Co8Ti3ZrSc4 [Pm-3m, #221]
functional: SevenNet-0 (machine-learned potential)
G_Hill: 24.26 GPa
VRH Young's modulus: 68.82 GPa
highest zone-center phonon frequency of the computed cell: 240.5 1/cm
ΔE_mix vs. Fm-3m ScTiCo2 and Fm-3m ScZrCo2: 9.219 meV per atom
Poisson's ratio ν_H in the Hill approximation: 0.419
longitudinal wave speed c_L in a polycrystal: 5.260 km s⁻¹

Ta2SrO6, (010) film, roughly 8 angstroms thick, using the ordered phase's crystallographic axes
functional: optPBE-vdW
CBM depth below vacuum: 2.9 eV

HfCu2Tl2Se4 [C2/m, #12]
functional: PET-OMAD-S (machine-learned potential)
lowest optical phonon frequency at Γ (imaginary shown as negative): 32.99 1/cm

LaSbO4 (001) [C2/c, #15], 4.1 Å thick
functional: optB88-vdW
ionisation energy: 5.5 eV

Sn3Nb2 (001) [Cmce, #64], 14.2 Å thick
functional: HSE
vacuum work function: 4.3 eV

Cu5NiPt2 (11-20) [R3m, #160], 6.6 Å thick
functional: GGA-PBEsol
remark: doubtful
spin polarization near E_F: -29.98 %

Zn2AgAu2Sr (10-10) [P-3m1, #164], 3.9 Å thick
functional: HSE
remark: doubtful: it includes the strain energy of another functional's geometry
surface energy σ: 0.9 J m⁻²

double perovskite CoCa2TeO6 (010), 5.6 Å thick
functional: HSE
calculated bandgap energy: 1.3 eV

LaPtGa2 [Cmcm]
functional: GGA-PBEsol
DOS near E_F (about ±0.2 eV): 0.663 states/eV per atom
G_Hill: 33.52 GPa
VRH Young's modulus: 90.61 GPa
Poisson's ratio ν_H in the Hill approximation: 0.351
longitudinal wave speed c_L in a polycrystal: 3.933 km s⁻¹
shear sound speed (polycrystalline): 1.882 km s⁻¹

PtV (101) [P4/mmm, #123], 6.6 Å thick
functional: HSE
calculated bandgap energy: 0.0 eV

HfSe2I2 [P-1]
functional: BEEF-vdW
average electron effective mass: 1.60 m_0

AgScF4 (010) [P21/c, #14], 12.9 Å thick
functional: GGA-PBEsol
surface energy σ: 0.5 J m⁻²

OsCs2O4 [I-42m, #121]
functional: GGA-PBEsol
bulk modulus: 15 GPa

Al2Ag2Ba (100) [P4/nmm, #129], 6.9 Å thick
functional: HSEsol
calculated bandgap energy: 0.0 eV

IrTa4 (110) [I4/m, #87], 10.1 Å thick
functional: r²SCAN
vacuum work function: 4.0 eV

AlGaP2 (001) [P21/m, #11], 19.3 Å thick
functional: HISS
ionisation energy: 5.4 eV

Mo2C [R-3m], (11-20) surface, 10.4 Å film
functional: GGA-PBEsol
vacuum work function: 4.1 eV
experiment: Mo2C (phase not stated): work function 4.74 eV

GaRbBr6 [P1, #1]
functional: HISS
calculated widest band gap in the vicinity of the Fermi level: 3.971 eV
calculated occupied-unoccupied gap: 3.971 eV

RhRu5, (100) film, ~12 Å thick ({10-11} of the parent hexagonal lattice), outermost Ru replaced by Co
functional: GGA-PBEsol
magnetization M: 0.2 μB/atom

Al3AuSc2 [R-3m, #166], Au_Sc^{×}, 24 atoms/cell
functional: r2SCAN+SOC
DOS near E_F (about ±0.4 eV): 0.594 states/eV per atom

Ni2CoTiSi2 (001) [P21/m, #11], 13.9 Å thick
functional: r²SCAN
surface energy σ: 2.7 J m⁻²

Bi3SbAsSe2 [P-1, #2]
functional: PET-MAD-S 1.6 (machine-learned potential)
shear sound speed (polycrystalline): 1.433 km s⁻¹
Debye temperature from elastic constants: 151.6 K

AuSr2 (001) [Pnnm, #58], 4.5 Å thick
functional: optB88-vdW
DOS near E_F (about ±0.2 eV): 0.855 states/eV per atom

AsP3, Se_As in a sheet, site fraction 1/12
functional: TASK
remark: doubtful
CBM depth below vacuum: 4.2 eV